Computed values

Within rev-vdW-DF2, CH3C(CH3)O adsorbed on the W (110) facet is found to have a shortest bond from adsorbate C to surface W of 2.19 Å, a shortest bond from adsorbate O to surface W of 2.12 Å, a C-C bond length within the adsorbate of 1.51 Å and a C-O bond length within the adsorbate of 1.51 Å.